Simulation summary

- zinc-blende BeS [F-43m], +1.5% biaxial strain in the (111) plane: r2SCAN meta-GGA atomic volume 15 Å³ per atom
- rhombohedral intermetallic Y4PdCu2Zn [No. 166]: vdW-DF-cx atomic volume 21 Å³ per atom
- monoclinic Zn2HgCdS3Se [No. 8]: HSE06 hybrid DFT atomic volume 24 Å³ per atom
- orthorhombic AlIn5N4Sb2 [No. 25]: r2SCAN meta-GGA atomic volume 20 Å³ per atom